When a Ni2Si(100)/AlAs(100) stack is calculated with r2SCAN+rVV10 with HSE06 band edges (remark: this method failed a lab check: a barrier's change between two metals on one substrate), the n-type SBH is 1.07 eV and the p-type SBH is 0.91 eV.
When a BaMoO3(100)/InAs(100) stack is calculated with r2SCAN+rVV10 with HSE06 band edges (remark: this method failed a lab check: a barrier's change between two metals on one substrate), the n-type SBH is -0.29 eV and the p-type SBH is 0.58 eV.
We ran r2SCAN+rVV10 on YNi2(100)/Sr3SiO5(100) and found that its minimum interfacial distance is 2.13 angstrom and its interface dipole potential is 3.29 eV.
When YAg on 6H-SiC(0001) is calculated with r²SCAN, the interfacial energy is 1.52 J m-2.